{"formula": "rhombohedral KBiS₂", "sg": "R3̄m", "xc": "DFT-LDA", "E_form [eV/atom]": -0.92}
{"formula": "monoclinic HfZrCN", "sg": "Pm", "xc": "DFT-LDA", "remark": "doubtful: it includes the strain energy of another functional's geometry", "E_form [eV/atom]": -1.64}
{"formula": "orthorhombic Na₆SbPTe₈", "sg": "Amm2", "xc": "DFT (PBE)", "E_form [eV/atom]": -0.50}
{"formula": "trigonal Ag₆ScAl₅O₁₂", "sg": "P3̄1m", "xc": "DFT (r2SCAN)", "remark": "doubtful: it includes the strain energy of another functional's geometry", "E_form [eV/atom]": -2.26}
{"formula": "Mg2Pb2SeTe3", "sg": "Fmm2", "xc": "DFT (r2SCAN)", "E_form [eV/atom]": -0.70}
{"formula": "hexagonal MoGa₂", "sg": "P6₃/mmc", "xc": "DFT (PBEsol)", "E_form [eV/atom]": 0.27}
{"formula": "rhombohedral Zr₃N", "sg": "R3̄c", "xc": "DFT (PBE)", "E_form [eV/atom]": -1.03}
{"formula": "tetragonal Bi₂RuAlO₆", "sg": "P4/mmm", "xc": "DFT (PBEsol)", "E_form [eV/atom]": -1.47}
{"formula": "rhombohedral Cd₂SnGeO₆", "sg": "R3", "xc": "DFT-LDA", "E_form [eV/atom]": -1.83}
{"formula": "cubic SiMo", "sg": "Pm3̄m", "xc": "DFT (PBE)", "E_form [eV/atom]": -0.10}
{"formula": "orthorhombic La₂Mn₂SiO₇", "sg": "P2₁2₁2", "xc": "PBE+U", "E_form [eV/atom]": -3.11}
{"formula": "L12 Ni3Pt", "sg": "Pm-3m", "xc": "TPSS", "E_form [eV/atom]": -0.06}